Calculated properties

Within DFT-r2SCAN, Al2 Nb1 V1 [P4/mmm] is found to have an atomic volume of 15.6 A^3/atom.
Within r2SCAN+rVV10, In4 Li2 S1 Se4 [P-3m1] is found to have an atomic volume of 25.9 A^3/atom.